GGA-PBEsol predicts that KNa2SbO4 (I-42m) has a polarization-averaged long-wavelength refractive index of 1.698 and a birefringence n<sub>∥</sub> − n<sub>⊥</sub> relative to the optic axis of 0.017. When unstrained GaN (wurtzite, P63mc) is measured, the refractive index is 2.3 (300 K). GGA-PBEsol gives wurtzite GaN (P63mc) (+2% biaxial strain in the (11-20) plane) a polarization-averaged long-wavelength refractive index of 2.471. GGA-PBEsol predicts that monoclinic zinc molybdate (ZnMoO<sub>4</sub>) (#14) ((001) biaxial strain, ε = -0.5%) has a polarization-averaged long-wavelength refractive index of 1.557. GGA-PBEsol gives the rubidium lithium fluoride RbLi2F3 (#139) a polarization-averaged long-wavelength refractive index of 1.481 and a birefringence n<sub>∥</sub> − n<sub>⊥</sub> relative to the optic axis of 0.001. r2SCAN meta-GGA predicts that monoclinic KRbNa<sub>2</sub>ZrS<sub>3</sub>Se (#8) has a polarization-averaged long-wavelength refractive index of 1.696. GGA-PBEsol predicts that monoclinic calcium pyrovanadate (Ca<sub>2</sub>V<sub>2</sub>O<sub>7</sub>) (#12) has a polarization-averaged long-wavelength refractive index of 1.944. r2SCAN meta-GGA predicts that trigonal HgAlSI (#156) (remark: doubtful) has a polarization-averaged long-wavelength refractive index of 2.236. GGA-PBEsol predicts that rhombohedral CsLaSe<sub>2</sub> (#166) has a polarization-averaged long-wavelength refractive index of 2.336 and a birefringence n<sub>∥</sub> − n<sub>⊥</sub> relative to the optic axis of -0.234. GGA-PBEsol predicts that tetragonal LiAgSO<sub>4</sub> (#82) has a polarization-averaged long-wavelength refractive index of 1.634 and a birefringence n<sub>∥</sub> − n<sub>⊥</sub> relative to the optic axis of 0.018. GGA-PBEsol predicts that rhombohedral PbGe<sub>3</sub>Si<sub>2</sub>N<sub>8</sub> (#160) has a polarization-averaged long-wavelength refractive index of 2.718. GGA-PBEsol gives tetragonal Zr<sub>2</sub>N<sub>2</sub>O (#139) a polarization-averaged long-wavelength refractive index of 2.432. r2SCAN meta-GGA predicts that CdSb2 (P43212) (remark: doubtful) has a polarization-averaged long-wavelength refractive index of 3.498. GGA-PBEsol predicts that NaCaP (P4/nmm) has a polarization-averaged long-wavelength refractive index of 2.894. GGA-PBEsol predicts that GaAl4N5 (I4/m) has a polarization-averaged long-wavelength refractive index of 2.369 and a birefringence n<sub>∥</sub> − n<sub>⊥</sub> relative to the optic axis of 0.014. GGA-PBEsol predicts that tetragonal BeZn<sub>3</sub>S<sub>4</sub> (#121) has a polarization-averaged long-wavelength refractive index of 2.435 and a birefringence n<sub>∥</sub> − n<sub>⊥</sub> relative to the optic axis of -0.009. GGA-PBEsol predicts that AlScIn2N4 (R-3m) has a polarization-averaged long-wavelength refractive index of 2.899.